First-principles data

We ran r2SCAN+rVV10 on the short-circuited W(110)/Pca2_1-Hf₀.₅Zr₀.₅O₂(001)/W(110) heterostructure (8 cation planes thick, ordered alloy, bcc W strained to fit the film, single domain, polarization counted from cubic fluorite, with Sn in place of all the outermost cations at its top interface, polarized away from the top interface) (remark: not checked against measurements; an interface reacted) and found that its Δ(E_CBM − EF) at the top interface relative to the stoichiometric termination is 0.76 eV.